DFT results

Within DD-PBE0 on HSE06 geometries, a Ga dopant on a Zr site adjacent to a Nb dopant on a Zr site in m-ZrO₂ (charge -1, spin 1/2, about C1 symmetry, nucleus: Nb with 7 O at 1.99 to 2.28 Å, part of the defect and with the most spin) (remark: transition-metal guests' couplings missed their lab check; much of the isotropic part may be the PAW potential's error; the PAW potential put a test molecule's isotropic part far off; the orbital term is left out, and may be large) is found to have a ⁹³Nb isotropic hyperfine coupling constant of -223 MHz.